Ba₂YCu₃O₈ in P4/mmm, ε_biax = -0.75% in the (100) plane by r2SCAN => D(E) averaged from about 0.4 eV below to about 0.4 eV above E_F 0.444 states/eV per atom, elastic strain energy 0.957 meV/atom, mean in-plane stress σ_∥ (positive = tensile) -1.523 GPa